HfRh2Cu [P4/mmm]
functional: DFT-r2SCAN
stiffness coefficient c11: 295 GPa
stiffness coefficient c12: 146 GPa
stiffness coefficient c13: 178 GPa
stiffness coefficient c33: 291 GPa
stiffness coefficient c44: 113 GPa
stiffness coefficient c66: 115 GPa

Ca3Ir4Al7 [C2/m]
functional: DFT-r2SCAN
stiffness coefficient c11: 153 GPa
stiffness coefficient c12: 78.9 GPa
stiffness coefficient c13: 61.9 GPa
stiffness coefficient c22: 165 GPa
stiffness coefficient c23: 78.1 GPa
stiffness coefficient c33: 153 GPa

Sr2LaAgTe4 [P2/m]
functional: r2SCAN+rVV10
stiffness coefficient c46: 4.9 GPa

C10H10CdCl2N2 [P21/c]
functional: r2SCAN+rVV10
stiffness coefficient c44: 10.5 GPa
stiffness coefficient c55: 2.0 GPa
stiffness coefficient c66: 4.5 GPa
stiffness coefficient c15: 1.0 GPa
stiffness coefficient c25: 2.6 GPa
stiffness coefficient c35: 3.8 GPa